Calculated properties

According to MACE-MPA-0 (machine-learned potential), PbSi2Ge3 (Cm, monoclinic) has a bulk modulus B_0 of 54 GPa.
At the DFT (r2SCAN) level, ordered PdGe0.125Si0.875 (Cm, monoclinic) (in the Ni8GeSi7 lattice) shows a theoretical E_gap of 0.00 eV.